adsorbate-free rutile-type TiO2(110), ordered monolayer of the carboxylic acid C7H5F9O2 (R-COOH → RCOO* + H*, R = 1H,1H,2H,2H-perfluorohexyl, H* on a surface anion) by BEEF-vdW on rev-vdW-DF2 geometries (remark: not checked against measurements; sensitive to the slab's thickness; a small difference, which magnifies errors; at one density or more, protons moved, so the layer isn't quite the equation's product) → reaction energy per added molecule (on going from 2.61 to 3.49 per nm², negative if favourable) -1.1 eV